DFT results

Task: estimate the RPBE on r2SCAN geometries result for one impact of a neutral 4 eV Xe atom on bare (111) face of Pt (incident angle 45° (0° = normal), undeflected path 0.70 Å from one Pt and 1.57 Å from a second, both in the topmost layer, sample at 0 K, frame with the highest force on the projectile) (remark: not checked against measurements; one trajectory, not a mean).
Answer: relative potential energy (reference: substrate at rest, projectile far from the surface) 2.67 eV

Q: What does CCSD(T)//ωB97X-D3(BJ) give for electron-impact cracking of CH2FCH2 gas to C2H3F⁺ + H + 2e⁻ (parent molecule: 2-fluoroethyl radical) (remark: not checked against measurements)?
A: The 0 K thermochemical threshold energy is 11.65 eV.

Q: What does LAK ΔSCF on r2SCAN geometries give for an O atom (of a hydroxyl; neighbours Zn at 2.03 Å (which has 4 O), Zn at 2.09 Å (4 O), In at 2.15 Å (5 O); H at 0.980 Å; 0.98 Å from the defect) at interstitial H (charge +1; as a hydroxyl; nearest metals Zn at 2.4 Å, In at 2.5 Å, Zn at 2.8 Å, Zn at 2.9 Å and Ga at 3.2 Å) in a-InGaZnO4 (low density, 4.75 g/cc) (remark: a learned potential made the glass; includes a lasting rearrangement of the glass; without the cell's charged background, about 0.2 eV higher per unit of positive charge)?
A: The O 1s XPS binding energy shift vs. the mean over O atoms in the defect-free film is 1.47 eV.

Task: estimate the r2SCAN+rVV10//rev-vdW-DF2 result for Mo((CH3)3CNH)N adsorbed on Mo/N-terminated β-Mo2N(001) (remark: the same calculation in rev-vdW-DF2 missed its lab check).
Answer: E_f (vs. Mo(s), CH4(g), NH3(g), H2(g)) 2.25 eV

Q: What does ωB97X-D3(BJ) give for the reactant complex of the gas-phase ligand exchange Ru(EtCp)2 + AlCl3 → Ru(EtCp)Cl + Al(EtCp)Cl2 (total electron spin 0)?
A: The r_Ru–C (bond cleaved in the reaction) is 2.14 Å, the Ru-C Mayer bond order (bond broken by the reaction) is 2.24, the r_Al–Cl (bond cleaved in the reaction) is 2.10 Å, the Al-Cl Mayer bond order (bond broken by the reaction) is 1.17, the Ru-Cl bond distance (bond that forms during the reaction) is 5.03 Å and the MBO(Ru–Cl) for the bond formed during the reaction is 0.00.

Task: estimate the LAK on r2SCAN geometries result for an In atom (neighbours O at 2.10, 2.11, 2.12, 2.16 and 2.21 Å; nearest metal Zn at 2.92 Å; 2.45 Å from the defect) at an O vacancy (charge +1; the missing O was bonded to 1 In, 2 Ga and 1 Zn; nearest metals Ga at 1.8 Å, Zn at 2.3 Å, Ga at 2.4 Å, In at 2.5 Å and Ga at 3.6 Å) in amorphous In-Ga-Zn-O (In:Ga:Zn = 1:2:1) (remark: not checked against measurements; a learned potential made the glass; the isotropic part lacks core polarization; this form is never the stable one in HSE06).
Answer: isotropic hyperfine interaction with the indium-115 nucleus 52.0 MHz, ¹¹⁵In HFCC (smallest-magnitude principal component) 46.0 MHz, ¹¹⁵In hyperfine coupling tensor principal component (intermediate in magnitude) 47.0 MHz and ¹¹⁵In HFCC (largest-magnitude principal component) 64.0 MHz

Q: What does r2SCAN+rVV10 give for the reaction Si-N + HF → Si-F + H-N of one molecule with one Si-N bond in amorphous SiOCN containing 11 atomic percent hydrogen (modeled as Si40O40N18C10H14) (N bound to 3 Si is displaced from Si with 2 O and 2 N ligands, at a single representative 1.72 Å bond forming Si–N–Si angles of 122° and 127°) (remark: the glass is a bond-switching model; the attacked bond doesn't fully break)?
A: The computed Γ-point band gap of the cell at the transition state is 4.21 eV and the computed Eg(Γ) of the product cell is 4.12 eV.

Q: What does PBE0-D3(BJ)//ωB97X-D3(BJ) give for the dissociation of SiF2(OH) into SiF(OH) and F in the gas phase (remark: not checked against measurements)?
A: The bond dissociation energy at 0 K is 4.52 eV.

Task: estimate the r2SCAN+rVV10 result for the reaction Si-O + NH3 → Si-NH2 + H-O of one molecule with one Si-O bond in FSG (SiOF) with 7 at.% F (modeled as Si36F8O68) (at one 1.63 Å bond picked for a low transition state and for a low product, with the attacked Si bonded to 4 O, and the leaving O to 2 Si at an angle of 123° to the bond, in the product) (remark: the glass is a bond-switching model).
Answer: distance between the attacked Si and the leaving O 3.21 Å, Si(attacked)–N(molecule) distance 1.72 Å, r(N_mol···H_transferred) 1.70 Å and distance of the transferred hydrogen atom from the leaving oxygen atom 1.00 Å

Q: What does r2SCAN on r2SCAN+rVV10 geometries give for an S atom (in OS; bonded to O, and to 2 Ru of the surface) of reacted SOCl2 (split into OS (on Ru) and 2 × Cl (on Ru)) on Ru(0001), with a quarter layer of O in hcp hollows (2×2) (coverage 0.99 per nm²) (remark: other products may be lower)?
A: The net Bader charge of the sulfur atom in the ground state is 0.63 e, the Q_Bader of S (final state, incl. core-hole charge) is 0.34 e and the ΔN_Bader of the adsorbate (core-hole state minus ground state, overestimates charge transfer) is 1.01.

Q: What does r2SCAN give for the Al interstitial (Al_i) in cubic diamond (C) (most stable configuration on the diffusion path) (remark: this method missed its lab check)?
A: The lowest eigenvalue of the elastic dipole tensor in charge state +1, with the Fermi level at the VBM (positive for lattice expansion) is 22.3 eV, the middle principal elastic dipole moment at charge +1, Fermi level at VBM (sign convention: positive expands the crystal) is 27.8 eV and the largest eigenvalue of the defect force-dipole tensor at charge +1, with the Fermi level at the valence band edge (positive when the defect expands the lattice) is 80.9 eV.

Task: estimate the r2SCAN+rVV10 result for a C atom (bonded to O and 2 C) of intact adsorbed hexafluoroacetylacetone (enol) on Ir(111), with a quarter layer of O in fcc hollows (2×2) (coverage 0.98 per nm²) (remark: a bond of the surface opens).
Answer: carbon–oxygen bond length 1.24 Å, smallest bond length d(C–C) 1.47 Å, d_max(C–C) 1.55 Å and vertical position with respect to the top non-H surface atom prior to adsorption 1.4 Å

Task: estimate the RPBE//r2SCAN+rVV10 result for the reaction Al* + 3 F* + H(Me2amd)(g) → Al vacancy + AlF2(Me2amd)(g) + HF(g) (Me2amd = N,N'-dimethylacetamidinate) at a top Al atom (originally bonded to 5 F) on non-crystalline AlF3 (surface unit cell of 1.39 nm²) (remark: r2SCAN+rVV10 missed its lab check on which materials etch; one site of one small amorphous model).
Answer: overall ΔE per removed atom 2.18 eV

Task: estimate the optB88-vdW//r2SCAN+rVV10 result for MoO2Cl2 adsorbed on W native oxide, modeled as a-WO3 with 4.1 OH/nm² (1.46 nm² surface unit cell) (remark: not checked against measurements; one patch of a glass that a learned potential made).
Answer: E_ads of the molecule (negative = bound) -0.76 eV

Q: What does ωB97M-V/SMD//B3LYP-D4 give for Zn-O bond cleavage in Zn(OH)(H2O)2-OSn(OH)3 (a cluster model for In, Ga, Zn or Sn oxides such as IGZO or ITO) by aqueous H3PO4 (microsolvated by 3 extra waters, 1 mol/L etchant, metal binds the entering ligand first) (remark: this method missed its lab check; the change with temperature is unreliable; the metal has fewer neighbors than in many solids, so may react far more easily than its film; the metal may hold too few waters; ωB97M-V's barriers on metals are below measured ones; forms with a further bridge, which can be much lower, were left out)?
A: The Gibbs energy of activation at 80 °C taken as the largest increase from the reactants or any preceding minimum is 14.8 kJ mol⁻¹, the log₁₀(k_TST/s⁻¹) per bond (80 °C, [etchant] = 1 M) is 10.7, the Gibbs energy of activation at 160 °C taken as the largest increase from the reactants or any preceding minimum is 16.1 kJ mol⁻¹ and the log₁₀(k_TST/s⁻¹) per bond (160 °C, [etchant] = 1 M) is 11.0.

Q: What does ωB97X-D3(BJ) give for the gas-phase reaction MoH2Cp2 + cyclo[OSiH2OSiH2OSiH2] → MoH(OSiH2OSiH2OSiH3)Cp2 (second reactant: a molecular model of a siloxane ring of three Si; surface modeled: silica)?
A: The ΔSr(T = 298 K, P = 1 bar) is -155.3 J/(mol K) and the zero-point energy correction to the reaction enthalpy is 3.7 kJ mol⁻¹.

Task: estimate the harmonic transition-state theory on rev-vdW-DF2 result for the reaction Ti(N(CH3)2)4* → Ti(N(CH3)2)3* + N(CH3)2* on Si-terminated C49-TiSi2(021) (axes a < c < b) (remark: this method missed its lab check on barriers).
Answer: log10 of the forward rate constant in s⁻¹ at 200 °C 9.0, log10 of the forward rate constant in s⁻¹ at 300 °C 9.7, log10 of the forward rate constant in s⁻¹ at 400 °C 10.2, log10 of the reverse rate coefficient in s⁻¹ per surface site at 300 °C, for unit coverages of the reacting species -1.1 and log10 of the probability of reaction per surface impingement from the gas at 300 °C -0.1

Q: What does HSE06 on r2SCAN+rVV10 geometries give for a freestanding ZrO2 membrane with (011) faces and 8 cation layers, derived from the monoclinic P21/c polymorph (under +1.5% biaxial strain, clean surfaces) (remark: not checked against measurements)?
A: The surface energy (mean of both faces, relative to the equally strained crystal) is 1.42 J/m^2, the E − E_bulk(monoclinic P21/c, unstrained) is 443.7 meV per cation, the E_rel of the parent bulk at equal strain (ref. unstrained bulk m-phase, P21/c) is 11.2 meV per cation and the unsigned vacuum potential jump ΔV_vac between opposite faces is 0.00 eV.

Q: What does PBEsol on HSE06 geometries give for the model's 4 O atoms bonded to three In and one Zn in the amorphous InGaZnO4 in a stack of amorphous Al2O3 on an amorphous InGaZnO4 substrate (remark: atoms' shifts narrowly missed their lab check; one small model of the interface)?
A: The average O 1s binding-energy shift in the initial-state approximation, referenced to the mean of the oxygen atoms inside the amorphous InGaZnO4 is -0.04 eV, the minimum initial-state ΔBE(O 1s) vs. mean line in the a-InGaZnO4 interior is -0.23 eV and the maximum initial-state O 1s XPS chemical shift, measured from the mean peak position inside the amorphous InGaZnO4 is 0.08 eV.

Task: estimate the r2SCAN+rVV10 result for WF6 on unpassivated hexagonal La2O3(0001) (intact molecule, surface coverage 0.83 nm^-2) (remark: a bond of the surface opens).
Answer: surface preparation energy (distortion to the adsorption geometry) 3.72 eV, adsorbate distortion energy 4.71 eV, ΔE_int of the deformed adsorbate and slab -11.24 eV and adsorption energy contribution from nonlocal vdW correlation -0.41 eV

Task: estimate the harmonic transition-state theory on r2SCAN+rVV10//rev-vdW-DF2 result for the surface reaction SiFI2_ads → SiFI_ads + I_ads on NiSi(111), Ni/Si termination (remark: the same calculation in rev-vdW-DF2 missed its lab check on barriers; the surface itself rearranges; an adsorbate has partly split).
Answer: log10 of the reverse rate coefficient in s⁻¹ per surface site at 300 °C, for unit coverages of the reacting species 3.4

Q: What does PBEsol give for Ag_5 cluster on the bare buckled-dimer Si(100) surface in its p(2×2) cell (putative global minimum, unreacted with the surface) (remark: the same calculation in r2SCAN+rVV10 missed its lab check)?
A: The E_form per atom (vs. bulk metal) is 0.19 eV, the per-atom atomisation energy of the adsorbed cluster into gas-phase atoms, leaving the clean slab is 2.90 eV and the E_frag (3 + 2 atoms, fragments adsorbed) is 0.89 eV.

Task: estimate the LC-ωPBE-D3(BJ)/SMD//B3LYP-D4 with no outer waters result for the reaction [Ru(H2O)6]³⁺ + C2H3N3 ⇌ [Ru(C2H3N3)(H2O)5]³⁺ + H2O in aqueous solution (ligand, in any protonation state: 1,2,3-triazole) (remark: the same calculation in ωB97M-V/SMD missed its lab check; the method's mean absolute error on like measurements is 8.8 log units).
Answer: log stability constant (log₁₀ K) at 25 °C 9.9

Task: estimate the r2SCAN result for an O atom (bonded to 1 In and 3 Zn; 3.00 Å from the defect) at an O vacancy holding one H (charge -1; as H on metal; the missing O was bonded to 1 In, 1 Ga and 2 Zn; nearest metals Zn at 1.6 Å, In at 1.6 Å, Zn at 2.1 Å, Zn at 2.4 Å and Ga at 2.9 Å) in amorphous In-Ga-Zn oxide (In:Ga:Zn = 1:1:4) (remark: such values missed their lab check; a learned potential made the glass; it may ionize in a larger cell; metals trap two of the electrons, and in HSE06 such forms are almost never as stable as charge +1).
Answer: ¹⁷O quadrupolar coupling constant C_Q -0.99 MHz and electric field gradient asymmetry parameter 0.21

Q: What does r2SCAN+rVV10 give for the reaction Ge2H6(g) → GeH3* + GeH3* (dissociative adsorption) at the two atoms of one dimer (bare Ge and bare Ge) on otherwise H-covered Si0.5Ge0.5(001)-2×1, strained to the lattice of Si (−2.0%) (2.36 nm² cell) (remark: one random arrangement of the alloy)?
A: The Ge-Ge distance at the transition state (a bond that the reaction forms, shorter of two) is 2.78 Å, the Ge-Ge distance at the transition state (a bond that the reaction forms, longer of two) is 2.99 Å, the d(Ge–Ge) at the TS (bond cleaved) is 2.65 Å and the lower bound on ν‡ (imaginary mode, absolute value) is 206 1/cm.

Q: What does DD-PBE0 on HSE06 geometries give for the complex formed by a P-for-C substitution and a C vacancy defect (P_C–Vac_C) in 4H-SiC (4H polytype, charge +2, spin 1/2, on the quasi-cubic site of C and the quasi-cubic site of C, about C1 symmetry, nucleus: C with 4 Si at 1.87 to 1.89 Å, 4.96 Å from the atom with the most spin, mean of 2 alike)?
A: The ¹³C isotropic hyperfine parameter a_iso is 18.6 MHz, the ¹³C anisotropic hyperfine parameter b (A∥ = a + 2b) is 3.04 MHz and the net unpaired spin inside the atomic Voronoi polyhedron is 0.030 electrons.

Q: What does B2GP-PLYP-D3(BJ)//ωB97X-D3(BJ) give for the gas-phase dissociative ionization e⁻ + ZrCpCl3 → ZrCl3⁺ + Cp + 2 e⁻ (remark: not checked against measurements)?
A: The 0 K thermochemical threshold energy is 12.27 eV.

Q: What does PBEsol on HSE06 geometries give for the model's only O atom bonded to one H and one Si in the amorphous SiO2 in a stack of SiO2 on Si(001) (model 3) (remark: atoms' shifts narrowly missed their lab check; one small model of the interface)?
A: The O 1s binding energy shift without final-state screening, with zero at the mean line inside the amorphous SiO2 film is -0.60 eV.

Q: What does rev-vdW-DF2 give for the Mo(111) surface with a cyclopentadienyl adlayer (1.55 nm² surface supercell)?
A: The work function for an areal density of 2.6 adsorbates per nm² is 3.56 eV, the Δq_Bader per adsorbate (mean, negative for electron gain) at 2.6 nm⁻² is -0.91 e, the work function for an areal density of 3.9 adsorbates per nm² is 3.51 eV, the Δq_Bader per adsorbate (mean, negative for electron gain) at 3.9 nm⁻² is -0.69 e, the work function for an areal density of 4.5 adsorbates per nm² is 3.80 eV and the Δq_Bader per adsorbate (mean, negative for electron gain) at 4.5 nm⁻² is -0.84 e.

Task: estimate the r2SCAN+rVV10 on r2SCAN geometries result for the recoil ejection of O from the surface of bare α-quartz SiO2(0001), closed by siloxane bridges (kick 25° from the outward normal at a random open azimuth to the O atom, which has 2 O-Si bonds to the surface and is outermost, 1.44 nm² cell at 0 K) (remark: not checked against measurements).
Answer: energy cost of removing a neutral oxygen atom with all atomic positions fixed 9.10 eV

Q: What does r2SCAN-D4//PBE0-D3(BJ) give for the gas-phase reaction cyclo[C(CCH2)CHCHCHCH] → cyclo[C(CCH)CHCHCHCH] + H?
A: The enthalpy of reaction at 298 K is 335.8 kJ mol⁻¹.

Q: What does B2GP-PLYP-D3(BJ)//ωB97X-D3(BJ) give for gaseous GaO2⁺ (triplet, cation of: gallium dioxide) (remark: the singlet is spin-contaminated, so the true gap is probably about twice this; a ground state's spin is unsure)?
A: The triplet-to-singlet electronic energy change is 0.01 eV.